Relaxed structures from a DFT study of Sc on Ti's site at the coherent twin boundary through the cations on (111) in TiN (Fm-3m)

They can include metastable forms and reference structures, such as a clean host or a free molecule. Learned potentials proposed many of the starting structures, and made any amorphous part.

A guest at one site (N126ScTi125), relaxed in r2SCAN:
252
Lattice="8.9782 0 0 -4.4891 7.7754 0 0 0 34.3876" pbc="T T T"
Ti 4.489 0.864 1.147
Ti 7.482 0.864 1.147
Ti 0 3.456 1.147
Ti 2.992 3.456 1.147
Ti 5.985 3.456 1.148
Ti -1.496 6.048 1.147
Ti 1.496 6.048 1.149
Ti 4.489 6.048 1.147
Ti 1.496 0.864 1.15
N 0 1.728 2.364
N 2.993 1.728 2.364
N 5.985 1.729 2.363
N -1.497 4.319 2.363
N 1.496 4.319 2.364
N 4.49 4.319 2.363
N -2.993 6.911 2.364
N -0.001 6.912 2.364
N 2.994 6.912 2.364
Ti 0 0 3.578
Ti 2.993 0 3.578
Ti 5.985 0.001 3.574
Ti -1.496 2.591 3.578
Ti 1.496 2.592 3.578
Ti 4.489 2.591 3.578
Ti -2.993 5.184 3.578
Ti -0.001 5.183 3.574
Ti 2.994 5.183 3.574
N 1.496 0.864 4.81
N 4.491 0.864 4.814
N 7.48 0.864 4.814
N -0.001 3.457 4.814
N 2.993 3.457 4.814
N 5.985 3.456 4.815
N -1.495 6.046 4.814
N 1.496 6.048 4.801
N 4.488 6.046 4.814
Ti -0.002 1.729 6.035
Ti 2.995 1.729 6.035
Ti 5.985 1.732 6.038
Ti -1.5 4.318 6.038
Ti 1.496 4.322 6.035
Ti 4.492 4.318 6.038
Ti -2.993 6.909 6.035
Ti 0.002 6.91 6.035
Ti 2.991 6.91 6.035
N 1.496 2.628 7.205
N 4.491 2.593 7.228
N 7.48 2.593 7.228
N 0.003 5.185 7.226
N 2.99 5.185 7.226
N 5.985 5.182 7.228
N -1.465 7.757 7.205
N 1.496 7.772 7.226
N 4.457 7.757 7.205
Sc 1.496 0.864 8.525
Ti 4.514 0.856 8.525
Ti 7.457 0.856 8.525
Ti -0.006 3.481 8.525
Ti 2.999 3.481 8.525
Ti 5.985 3.456 8.525
Ti -1.477 6.029 8.525
Ti 1.496 6.048 8.525
Ti 4.47 6.029 8.525
N 1.496 2.628 9.846
N 4.491 2.593 9.823
N 7.48 2.593 9.823
N 0.003 5.185 9.825
N 2.99 5.185 9.825
N 5.985 5.182 9.823
N -1.465 7.757 9.846
N 1.496 7.772 9.825
N 4.457 7.757 9.846
Ti -0.003 1.729 11.016
Ti 2.995 1.729 11.016
Ti 5.985 1.731 11.013
Ti -1.499 4.318 11.013
Ti 1.496 4.322 11.016
Ti 4.492 4.318 11.013
Ti -2.993 6.909 11.016
Ti 0.002 6.91 11.016
Ti 2.991 6.91 11.016
N 1.496 0.864 12.24
N 4.491 0.864 12.236
N 7.48 0.864 12.236
N -0.001 3.458 12.236
N 2.994 3.458 12.236
N 5.985 3.456 12.236
N -1.495 6.046 12.236
N 1.496 6.048 12.25
N 4.488 6.046 12.236
Ti 0 0 13.473
Ti 2.993 0 13.473
Ti 5.985 0.001 13.477
Ti -1.496 2.591 13.473
Ti 1.496 2.592 13.473
Ti 4.488 2.591 13.473
Ti -2.993 5.184 13.473
Ti -0.001 5.183 13.477
Ti 2.994 5.183 13.477
N 0 1.728 14.687
N 2.993 1.728 14.687
N 5.985 1.729 14.688
N -1.497 4.319 14.688
N 1.496 4.319 14.687
N 4.49 4.319 14.688
N -2.993 6.911 14.687
N -0.001 6.912 14.687
N 2.994 6.912 14.687
Ti 1.496 0.864 15.9
Ti 4.489 0.864 15.904
Ti 7.482 0.864 15.904
Ti 0 3.456 15.904
Ti 2.993 3.456 15.904
Ti 5.985 3.456 15.903
Ti -1.496 6.048 15.904
Ti 1.496 6.048 15.902
Ti 4.489 6.048 15.904
N 0 0 17.127
N 2.992 0 17.127
N 5.985 0 17.128
N -1.496 2.592 17.127
N 1.496 2.591 17.127
N 4.489 2.592 17.127
N -2.993 5.184 17.127
N 0 5.183 17.128
N 2.993 5.183 17.128
Ti 0 1.728 18.352
Ti 2.993 1.728 18.352
Ti 5.985 1.728 18.352
Ti -1.497 4.319 18.352
Ti 1.496 4.32 18.352
Ti 4.49 4.319 18.352
Ti -2.993 6.911 18.352
Ti 0 6.911 18.352
Ti 2.992 6.911 18.352
N 1.496 0.864 19.566
N 4.489 0.864 19.567
N 7.482 0.864 19.567
N 0 3.456 19.567
N 2.993 3.456 19.567
N 5.985 3.456 19.567
N -1.496 6.048 19.567
N 1.496 6.048 19.567
N 4.489 6.048 19.567
Ti 0.001 0.001 20.781
Ti 2.992 0.001 20.781
Ti 5.985 0 20.78
Ti -1.497 2.592 20.781
Ti 1.496 2.591 20.781
Ti 4.489 2.592 20.781
Ti -2.993 5.183 20.781
Ti 0 5.184 20.78
Ti 2.992 5.184 20.78
N 0 1.728 22.018
N 2.993 1.728 22.018
N 5.985 1.728 22.018
N -1.497 4.32 22.018
N 1.496 4.32 22.018
N 4.489 4.32 22.018
N -2.993 6.912 22.018
N 0 6.911 22.018
N 2.992 6.911 22.018
Ti 1.496 0.864 23.238
Ti 4.489 0.864 23.237
Ti 7.482 0.864 23.237
Ti 0 3.456 23.237
Ti 2.993 3.456 23.237
Ti 5.985 3.456 23.239
Ti -1.497 6.048 23.237
Ti 1.496 6.048 23.24
Ti 4.489 6.048 23.237
N 0 0 24.426
N 2.993 0 24.426
N 5.985 0 24.425
N -1.497 2.592 24.426
N 1.496 2.592 24.426
N 4.489 2.592 24.426
N -2.993 5.183 24.426
N 0 5.184 24.425
N 2.993 5.184 24.425
Ti 0 1.728 25.719
Ti 2.993 1.728 25.719
Ti 5.985 1.728 25.719
Ti -1.496 4.32 25.719
Ti 1.496 4.319 25.719
Ti 4.489 4.32 25.719
Ti -2.993 6.911 25.719
Ti 0 6.912 25.719
Ti 2.993 6.912 25.719
N 0 0 27.013
N 2.993 0 27.013
N 5.985 0 27.013
N -1.497 2.592 27.013
N 1.496 2.592 27.013
N 4.489 2.592 27.013
N -2.993 5.183 27.013
N 0 5.184 27.013
N 2.993 5.184 27.013
Ti 1.496 0.864 28.2
Ti 4.489 0.864 28.201
Ti 7.482 0.864 28.201
Ti 0 3.456 28.201
Ti 2.993 3.456 28.201
Ti 5.985 3.456 28.2
Ti -1.497 6.048 28.201
Ti 1.496 6.048 28.199
Ti 4.489 6.048 28.201
N 0 1.728 29.42
N 2.993 1.728 29.42
N 5.985 1.728 29.42
N -1.496 4.32 29.42
N 1.496 4.32 29.42
N 4.489 4.32 29.42
N -2.993 6.912 29.42
N 0 6.911 29.42
N 2.992 6.911 29.42
Ti 0.001 0.001 30.658
Ti 2.992 0.001 30.658
Ti 5.985 0 30.658
Ti -1.497 2.592 30.658
Ti 1.496 2.591 30.658
Ti 4.489 2.592 30.658
Ti -2.993 5.183 30.658
Ti 0 5.184 30.658
Ti 2.992 5.184 30.658
N 1.496 0.864 31.872
N 4.489 0.864 31.871
N 7.482 0.864 31.871
N 0 3.456 31.871
N 2.993 3.456 31.871
N 5.985 3.456 31.872
N -1.496 6.048 31.871
N 1.496 6.048 31.872
N 4.489 6.048 31.871
Ti 0 1.728 33.087
Ti 2.993 1.728 33.087
Ti 5.985 1.728 33.087
Ti -1.497 4.319 33.087
Ti 1.496 4.32 33.087
Ti 4.49 4.319 33.087
Ti -2.993 6.911 33.087
Ti 0 6.911 33.087
Ti 2.992 6.911 33.087
N 0 0 34.311
N 2.992 0 34.311
N 5.985 0 34.311
N -1.496 2.592 34.311
N 1.496 2.591 34.311
N 4.489 2.592 34.311
N -2.993 5.184 34.311
N 0 5.183 34.311
N 2.993 5.183 34.311

A guest at one site (N126ScTi125), relaxed in r2SCAN:
252
Lattice="8.9782 0 0 -4.4891 7.7754 0 0 0 34.3876" pbc="T T T"
Sc 1.496 0.864 1.147
Ti 5.985 3.456 1.149
Ti 4.508 0.864 1.157
Ti 7.463 0.864 1.157
Ti -0.01 3.472 1.157
Ti 3.003 3.472 1.157
Ti -1.487 6.031 1.157
Ti 1.496 6.048 1.153
Ti 4.48 6.031 1.157
N -0.028 1.744 2.397
N 3.021 1.744 2.397
N 5.985 1.731 2.378
N -1.499 4.318 2.378
N 1.496 4.322 2.374
N 4.492 4.318 2.378
N -2.993 6.879 2.397
N 0.002 6.91 2.374
N 2.991 6.91 2.374
Ti 1.496 2.6 3.605
Ti 4.498 2.597 3.594
Ti 7.473 2.597 3.594
Ti 0.005 5.186 3.589
Ti 2.988 5.186 3.589
Ti 5.985 5.173 3.594
Ti -1.489 7.771 3.605
Ti 1.496 7.77 3.589
Ti 4.482 7.771 3.605
N 1.496 0.864 4.833
N 4.492 0.866 4.831
N 7.479 0.866 4.831
N -0.003 3.457 4.831
N 2.996 3.457 4.831
N 5.985 3.456 4.847
N -1.497 6.045 4.831
N 1.496 6.048 4.832
N 4.489 6.045 4.831
Ti 0.002 1.726 6.052
Ti 2.99 1.726 6.052
Ti 5.985 1.726 6.053
Ti -1.495 4.321 6.053
Ti 1.496 4.32 6.05
Ti 4.488 4.321 6.053
Ti -2.993 6.914 6.052
Ti 0 6.911 6.05
Ti 2.992 6.911 6.05
N 2.994 -0.001 7.24
N 8.977 -0.001 7.24
N -1.496 2.592 7.24
N 1.496 2.593 7.24
N 4.489 2.592 7.24
N -2.993 5.184 7.24
N 0.001 5.184 7.241
N 2.992 5.184 7.241
N 1.496 7.774 7.241
Ti 1.496 0.864 8.533
Ti 4.489 0.864 8.534
Ti 7.482 0.864 8.534
Ti 0 3.456 8.534
Ti 2.993 3.456 8.534
Ti 5.985 3.456 8.534
Ti -1.497 6.047 8.534
Ti 1.496 6.048 8.533
Ti 4.489 6.047 8.534
N 0 0 9.827
N 2.993 0 9.827
N 5.985 0 9.827
N -1.496 2.592 9.827
N 1.496 2.592 9.827
N 4.489 2.592 9.827
N -2.993 5.184 9.827
N 0 5.184 9.827
N 2.993 5.184 9.827
Ti 0 1.728 11.015
Ti 2.992 1.728 11.015
Ti 5.985 1.727 11.014
Ti -1.496 4.32 11.014
Ti 1.496 4.32 11.015
Ti 4.489 4.32 11.014
Ti -2.993 6.912 11.015
Ti 0 6.911 11.015
Ti 2.992 6.911 11.015
N 1.496 0.864 12.234
N 4.489 0.864 12.234
N 7.482 0.864 12.234
N 0 3.456 12.234
N 2.993 3.456 12.234
N 5.985 3.456 12.233
N -1.497 6.047 12.234
N 1.496 6.048 12.234
N 4.489 6.047 12.234
Ti 0 0 13.471
Ti 2.993 0 13.471
Ti 5.985 0 13.471
Ti -1.496 2.592 13.472
Ti 1.496 2.592 13.471
Ti 4.489 2.592 13.472
Ti -2.993 5.183 13.472
Ti 0 5.184 13.471
Ti 2.992 5.184 13.471
N 0 1.728 14.685
N 2.993 1.728 14.685
N 5.985 1.728 14.685
N -1.496 4.32 14.685
N 1.496 4.32 14.685
N 4.489 4.32 14.685
N -2.993 6.911 14.685
N 0 6.911 14.685
N 2.993 6.911 14.685
Ti 1.496 0.864 15.9
Ti 4.489 0.864 15.9
Ti 7.482 0.864 15.9
Ti 0 3.456 15.9
Ti 2.993 3.456 15.9
Ti 5.985 3.456 15.9
Ti -1.496 6.047 15.9
Ti 1.496 6.048 15.9
Ti 4.489 6.047 15.9
N 0 0 17.124
N 2.993 0 17.124
N 5.985 0 17.124
N -1.496 2.592 17.124
N 1.496 2.592 17.124
N 4.489 2.592 17.124
N -2.993 5.184 17.124
N 0 5.184 17.124
N 2.993 5.184 17.124
Ti 0 1.728 18.348
Ti 2.993 1.728 18.348
Ti 5.985 1.728 18.348
Ti -1.496 4.32 18.348
Ti 1.496 4.32 18.348
Ti 4.489 4.32 18.348
Ti -2.993 6.911 18.348
Ti 0 6.911 18.348
Ti 2.993 6.911 18.348
N 1.496 0.864 19.564
N 4.489 0.864 19.564
N 7.482 0.864 19.564
N 0 3.456 19.564
N 2.993 3.456 19.564
N 5.985 3.456 19.564
N -1.496 6.048 19.564
N 1.496 6.048 19.564
N 4.489 6.048 19.564
Ti 0 0 20.777
Ti 2.993 0 20.777
Ti 5.985 0 20.777
Ti -1.496 2.592 20.777
Ti 1.496 2.592 20.777
Ti 4.489 2.592 20.777
Ti -2.993 5.184 20.777
Ti 0 5.183 20.777
Ti 2.993 5.183 20.777
N 0 1.728 22.015
N 2.993 1.728 22.015
N 5.985 1.728 22.015
N -1.496 4.32 22.015
N 1.496 4.32 22.014
N 4.489 4.32 22.015
N -2.993 6.911 22.015
N 0 6.911 22.014
N 2.993 6.911 22.014
Ti 1.496 0.864 23.233
Ti 4.489 0.864 23.234
Ti 7.482 0.864 23.234
Ti 0 3.456 23.234
Ti 2.993 3.456 23.234
Ti 5.985 3.456 23.233
Ti -1.496 6.048 23.234
Ti 1.496 6.048 23.232
Ti 4.489 6.048 23.234
N 0 0 24.422
N 2.993 0 24.422
N 5.985 0 24.422
N -1.496 2.592 24.422
N 1.496 2.592 24.422
N 4.489 2.592 24.422
N -2.993 5.184 24.422
N 0 5.184 24.422
N 2.993 5.184 24.422
Ti 0 1.728 25.715
Ti 2.992 1.728 25.715
Ti 5.985 1.729 25.716
Ti -1.497 4.319 25.716
Ti 1.496 4.32 25.715
Ti 4.49 4.319 25.716
Ti -2.993 6.912 25.715
Ti 0.001 6.911 25.715
Ti 2.992 6.911 25.715
N 0.001 0 27.009
N 2.992 0 27.009
N 5.985 0.001 27.009
N -1.496 2.592 27.009
N 1.496 2.591 27.009
N 4.489 2.592 27.009
N -2.993 5.184 27.009
N -0.001 5.183 27.009
N 2.993 5.183 27.009
Ti 1.496 0.864 28.202
Ti 4.489 0.864 28.195
Ti 7.482 0.864 28.195
Ti 0 3.455 28.195
Ti 2.992 3.455 28.195
Ti 5.985 3.456 28.198
Ti -1.497 6.048 28.195
Ti 1.496 6.048 28.196
Ti 4.489 6.048 28.195
N -0.001 1.729 29.416
N 2.994 1.729 29.416
N 5.985 1.729 29.415
N -1.497 4.319 29.415
N 1.496 4.319 29.415
N 4.49 4.319 29.415
N -2.993 6.91 29.416
N 0 6.912 29.415
N 2.993 6.912 29.415
Ti 0.001 0 30.654
Ti 2.992 0 30.654
Ti 5.985 0.004 30.654
Ti -1.494 2.59 30.655
Ti 1.496 2.591 30.654
Ti 4.486 2.59 30.655
Ti -2.993 5.187 30.655
Ti -0.004 5.181 30.654
Ti 2.996 5.181 30.654
N 1.496 0.864 31.867
N 4.492 0.862 31.868
N 7.479 0.862 31.868
N 0 3.459 31.868
N 2.993 3.459 31.868
N 5.985 3.456 31.867
N -1.493 6.046 31.868
N 1.496 6.048 31.853
N 4.486 6.046 31.868
Ti -0.01 1.734 33.07
Ti 3.003 1.734 33.07
Ti 5.985 1.729 33.088
Ti -1.498 4.319 33.088
Ti 1.496 4.326 33.081
Ti 4.49 4.319 33.088
Ti -2.993 6.9 33.07
Ti 0.006 6.908 33.081
Ti 2.987 6.908 33.081
N 1.496 2.627 34.289
N 4.491 2.593 34.314
N 7.48 2.593 34.314
N 0.003 5.185 34.31
N 2.99 5.185 34.31
N 5.985 5.182 34.314
N -1.466 7.758 34.289
N 1.496 7.772 34.31
N 4.459 7.758 34.289
